First-principles data

Q: What does DFT-r2SCAN give for Pd<sub>3</sub>Cu<sub>2</sub>In<sub>2</sub> intermetallic in No. 166 (+1% equibiaxial strain in (0001))?
A: The strain normal to the (0001) plane is -0.462 %.

Task: estimate the DFT-PBEsol result for Zr<sub>4</sub>Ir<sub>2</sub>Co intermetallic in No. 166 (+1% equibiaxial strain in (0001)).
Answer: strain normal to the (0001) plane -1.294 %

Task: estimate the DFT-r2SCAN result for Ta<sub>2</sub>WSiC<sub>4</sub> in No. 156 (+2.25% equibiaxial strain in (0001)).
Answer: strain normal to the (0001) plane -2.021 %

Q: What does rev-vdW-DF2 give for TiMoS<sub>2</sub>Te<sub>2</sub> in No. 187 (+2.25% equibiaxial strain in (0001))?
A: The strain normal to the (0001) plane is -1.414 %.